Compound & Case & Method & Remark & ¹⁷O quadrupole coupling constant (C_Q) [MHz] & Quadrupolar asymmetry \\
\hline
amorphous InGaZnO4 of low density (5.24 g/cm³) & O atom (bonded to 1 In, 1 Ga and 1 Zn at 1.82 to 2.09 Å), defect-free, quenched sample 7 & r2SCAN & such values missed their lab check; a learned potential made the glass & 4.08 & 0.48 \\